Calculated properties

compound  space group  method  result
TiRuIrGa  F-43m  DFT (r2SCAN)  K/μ 1.85; compressional wave velocity 5.93 km/s; S-wave velocity V<sub>S</sub> 3.32 km/s; mean sound speed 3.69 km/s; θ<sub>D</sub> 456 K; minimal lattice thermal conductivity (k<sub>min</sub>) 1.2 W/m·K
C<sub>16</sub>H<sub>17</sub>F<sub>3</sub>N<sub>2</sub>O<sub>2</sub>  P-1  hybrid DFT (HSE06)  calculated energy gap 3.36 eV
Cu<sub>2</sub>GaSbS<sub>4</sub>  Pmn2<sub>1</sub>  DFT (r2SCAN)  VB1–VB2 splitting 0.00 eV
Hf2IrCu  Fm-3m  DFT (r2SCAN)  free-carrier plasma energy without interband screening 4.36 eV; ħω of the lowest plasmon 15.61 eV; −ε<sub>1</sub>/ε<sub>2</sub> at 633 nm 0.34; α<sub>s</sub> (opaque sample) 45 %; visible light transmittance of a 10 nm film 43 %; mean ε2 over 800–2500 nm (interband only, no Drude term) 35
Sc<sub>4</sub>Mg<sub>5</sub>Hf  P4/mmm  DFT (r2SCAN)  Bader partial charge averaged over Sc sites 0.94 e; Bader partial charge averaged over Mg sites -0.22 e; Bader partial charge averaged over Hf sites -2.68 e
Mn<sub>2</sub>(PO<sub>4</sub>)Cl  Pna2<sub>1</sub>  r²SCAN+U  K/μ 2.72; compressional wave velocity 5.74 km/s; S-wave velocity V<sub>S</sub> 2.85 km/s; mean sound speed 3.20 km/s; θ<sub>D</sub> 394 K; minimal lattice thermal conductivity (k<sub>min</sub>) 1.1 W/m·K
Mg<sub>5</sub>In<sub>2</sub>Sn<sub>2</sub>  C2/m  DFT (r2SCAN)  reflectance dip wavelength 730 nm; reflectance at the dip 70 %
SrCa<sub>2</sub>Ga<sub>2</sub>Al<sub>2</sub>  R-3m  DFT (r2SCAN)  4s-projected electron count per Ga site in the occupied bands 1.2; Ga 4s-band center vs. E<sub>F</sub> (occupied states) -6.94 eV; 4p-projected electron count per Ga site in the occupied bands 3.0; Ga 4p-band center vs. E<sub>F</sub> (occupied states) -2.43 eV; 3p-projected electron count per Al site in the occupied bands 2.7; Al 3p-band center vs. E<sub>F</sub> (occupied states) -2.45 eV
ZrNiPd<sub>2</sub>  P4/mmm  DFT (r2SCAN)  free-carrier plasma energy without interband screening 2.53 eV; minimum unscreened ħω_p over polarizations 2.46 eV; ħω of the lowest plasmon 9.40 eV; α<sub>s</sub> (opaque sample) 41 %; visible light transmittance of a 10 nm film 9 %; hyperbolic spectral bandwidth Δ(ħω) 0.00 eV
V6CoAl  Pm-3  DFT (r2SCAN)  C<sub>11</sub> 353 GPa; C<sub>12</sub> 122 GPa; C<sub>44</sub> 79.8 GPa
TlIrTeO<sub>6</sub>  Imma  DFT (r2SCAN)  conduction-band effective mass 0.77 m_0
TiCrSi  Pnma  DFT (r2SCAN)  formation enthalpy -0.54 eV atom⁻¹
BaMgCoF6  C2/c  r²SCAN+U  on-site magnetic moment m_Co 2.64 μ_B
C13H9ClN2O2  P21  r²SCAN+rVV10  electron effective mass m<sub>n</sub>* (density of states) 5.1 m_0; effective density of states in the conduction band at room temperature 2.9e+20 cm^-3; E<sub>CB2</sub> − E<sub>CB1</sub> 0.00 eV; hole mass 7.1 m_0; m<sub>h</sub>* (DOS) 12 m_0; valence band effective density of states N<sub>v</sub> at room temperature 1.1e+21 cm^-3
MgGaAlO4  Imma  DFT (r2SCAN)  Ga NQCC (absolute value) 7.76 MHz; highest-frequency Ga NQR line 4.00 MHz; V<sub>zz</sub> at the Al nucleus -1.54 ×10²¹ V/m²; η of the EFG at Al 0.18; Al NQCC (absolute value) 5.47 MHz; highest-frequency Al NQR line 1.63 MHz
Tl<sub>2</sub>PbGe<sub>2</sub>S<sub>6</sub>  C2/c  r²SCAN+rVV10  6s-projected electron count per Tl site in the occupied bands 1.9; occupied Tl 6s band centre relative to the VBM -4.00 eV; 6p-projected electron count per Tl site in the occupied bands 0.9; 6s-projected electron count per Pb site in the occupied bands 2.0; occupied Pb 6s band centre relative to the VBM -6.59 eV; 6p-projected electron count per Pb site in the occupied bands 1.5